Q: What does ωB97M-V/SMD//B3LYP-D4 give for the intermediate in the aqueous cleavage of the Si-N bond of Si(NH2)(OH)2-NH2 (a cluster model of silicon nitride) by H3PO4 with H3O⁺ (3 further explicit waters, etchant at 1 mol/L, its parts already together, associative path; at this point: adduct)?
A: The Si–N(leaving group) Wiberg bond index is 0.47, the IAO atomic charge at the Si centre is 1.86 e and the charge of the departing N atom in the intrinsic atomic orbital basis is -0.77 e.

Q: What does ωB97M-V/SMD//B3LYP-D4 give for the first intermediate in the aqueous cleavage of the Si-N bond of Si(OSiH3)(NH2)2-NHSiH3 (a cluster model of silicon oxynitride) by two HF (3 further explicit waters, etchant at 1 mol/L, its parts already together, associative path; at this point: adduct)?
A: The Si–N(leaving group) Wiberg bond index is 0.77, the IAO atomic charge at the Si centre is 1.81 e, the charge of the departing N atom in the intrinsic atomic orbital basis is -1.19 e and the Wiberg bond index of the newly formed Si–F bond is 0.46.